tetragonal Ba3Sr3Pb2S2 (barium strontium lead sulfide) (No. 115) by PBEsol -> calculated E_gap 0.00 eV